First-principles data

Crystal, Space group, Theory, Result
Ge5Te6, #12, HSE06, calculated E_g (direct) 0.68 eV
BaCdGa4O8, #44, r²SCANh, formation energy from the elements -2.16 eV atom⁻¹